Q: What does HSE give for Hg substituting for Ga in AgCuInGaTe4 (I-4) (20% Hg)?
A: The calculated width of the largest electronic gap close to EF is 0.991 eV and the calculated energy gap between occupied and unoccupied states is 0.000 eV.

Q: What does r²SCAN give for a Li_Si center in silica (I4̄2d) (12.5% Li doping)?
A: The total spin moment ms of the cell is 3 μB and the maximum site-projected spin moment is 0.548 μB.

Task: estimate the HSE03 result for the (101̄0) facet of Ca-Pd-Al compound Ca₂PdAl₃ (P6₃/mmc) (4.8 Å slab).
Answer: DOS near EF (about ±0.2 eV) 0.774 states/eV per atom

Q: What does GGA-PBEsol give for the (100) facet of Ag-Al compound Ag₈Al₃ (C2/m) (8.8 Å slab)?
A: The electron work function is 4.30 eV.